DFT results

crystal & space group & functional & net moment [μB/atom] \\
\hline
TaCrB$_4$ & P6/mmm, No. 191 & DFT-r2SCAN & 0.00 \\
La2Br5 & P21/m & r²SCAN+rVV10 & 0.00 \\
ZnNi$_2$TeO$_6$ & Pnnm, No. 58 & r²SCAN+U & 0.00 \\
Na$_2$PuO$_4$ & Pbam, No. 55 & r²SCAN+U & 0.29 \\
ScVO$_2$Br$_2$ & Pmm2, No. 25 & r²SCAN+U+rVV10 & 0.00 \\
La8CoNi2Ir & P2/m & DFT-r2SCAN & 0.00 \\
Mn$_2$Pt$_9$Ag & P4/mmm, No. 123 & DFT-r2SCAN & 0.00 \\
Ca$_3$Co$_2$Si$_4$O$_{14}$ & Cm, No. 8 & r²SCAN+U & 0.00 \\